Calculated properties

Si4CGe3 in I-42m, (100) surface, 5.2 Å film by HSE12s+SOC (remark: doubtful: it includes the strain energy of another functional's geometry) → surface energy 1.40 J/m^2
(010) orthorhombic Ti6WIr5 surface in #65, 12.9 Å thin film by r²SCAN+D3(BJ)-ATM+SOC → mean density of states in a window of roughly ±0.2 eV centred on E_F 0.564 states/eV per atom
Sc5CO5 in C2/m, (100) surface, 14.2 Å film by hybrid DFT (HSE06) → workfunction 2.07 eV
SnSi3CGe3 in R3m, (11-20) surface, 7.6 Å film by hybrid DFT (HSE06) (remark: doubtful: this k-mesh is coarse for a metal) → CBM depth below vacuum 4.65 eV
(11-20) rhombohedral Zr3C2 surface in #166, 6.6 Å thin film by SevenNet-l3i5 (machine-learned potential) → surface energy 2.11 J/m^2
brownmillerite-type Ca2Al2O5, germanium-for-aluminum substitution (Ge_Al) (4-fold site), 1-in-8 replacement by DFT (r2SCAN) → substitutional energy 5.42 eV
(010) monoclinic Ga4BNP4 surface in #8, 7.2 Å thin film by HSE03 (remark: doubtful: it includes the strain energy of another functional's geometry) → surface energy 0.65 J/m^2
SrInClBr2 in P21/m, neutral Cl vacancy, 30-atom cell by DFT (r2SCAN) (remark: doubtful: a label or description may not fit the structure that was computed) → calculated widest gap in the density of states around E_F 1.716 eV, calculated electronic gap between occupied and empty levels 0.751 eV
orthorhombic ZrNbMo in #74 by DFT (r2SCAN) → cell length a 5.361 Å, unit cell dimension b 5.581 Å, unit cell dimension c 7.688 Å
orthorhombic ZnSiN2 in #33, tantalum-for-zinc substitution (Ta_Zn), 1-in-8 replacement by DFT (r2SCAN) (remark: doubtful) → total magnetization of the cell 3 Bohr magnetons, maximum spin magnetic moment on a single atom 1.102 Bohr magnetons
(100) orthorhombic CuCN2 surface in #63, 4.5 Å thin film by DFT (r2SCAN) → workfunction 5.76 eV
(100) tetragonal SrScIn surface in #129, 7.4 Å thin film by DFT (r2SCAN) → mean density of states in a window of roughly ±0.2 eV centred on E_F 0.870 states/eV per atom
hexagonal ScAs in #194, neutral scandium vacancy defect (Vac_Sc), 32-atom supercell by DFT-PBEsol → mean density of states in a window of roughly ±0.4 eV centred on E_F 0.303 states/eV per atom
rhombohedral Li5HF4 in #166, neutral lithium vacancy defect (Vac_Li) (site 2 of 3), 40-atom supercell by DFT (LDA) → total magnetization of the cell 1 Bohr magnetons, maximum spin magnetic moment on a single atom 0.198 Bohr magnetons
tetragonal AgCu2Cl4 in #111, zinc-for-copper substitution (Zn_Cu), 1-in-8 replacement by PET-OMat-S (machine-learned potential) → substitutional energy -1.77 eV
orthorhombic RuCo2Ni2RhAl6 in #25 by DFT-PBEsol → volume 12.1 A^3/atom
ZnAs2F12 in P-1, sheet, 2 layers by HSE06+D3 → CBM depth below vacuum 5.62 eV
monoclinic Cd3Hg2Zn2S7 in #8, gallium-for-mercury substitution (Ga_Hg) (site 1 of 2), 1-in-6 replacement by hybrid DFT (HSE06) → calculated widest gap in the density of states around E_F 1.255 eV, calculated electronic gap between occupied and empty levels 0.000 eV
Ag4TeO4S in P213, Cd substituting for Ag (3-fold site), 1 in 16 by DFT (r2SCAN) → cell length a 8.782 Å, avg. dopant–NN distance (3 neighbors) 2.279 Å, ΔV/V (per-atom volumes) 1.440 %
(11-20) hexagonal V4N2PAs surface in #187, 7.5 Å thin film by r²SCAN+SOC → mean density of states in a window of roughly ±0.2 eV centred on E_F 0.648 states/eV per atom
orthorhombic V3MnIr4 in #65, silver-for-iridium substitution (Ag_Ir) (site 2 of 2), 1-in-16 replacement by DFT (r2SCAN) (remark: doubtful) → substitutional energy 1.99 eV
trigonal Hf3Ta2NbC6 in #164 by DFT (r2SCAN) → cell length a 3.211 Å, unit cell dimension c 15.79 Å
rhombohedral Ga3Al4As7 in #146, neutral arsenic vacancy defect (Vac_As) (site 2 of 3), 28-atom cell, chemical potentials of the pure elements by DFT-PBEsol → formation energy E_f 3.64 eV
monoclinic Ca3Zn2Ge4 in #12 by hybrid DFT (HSE06) (remark: doubtful: it includes the strain energy of another functional's geometry) → formation energy -0.50 eV atom⁻¹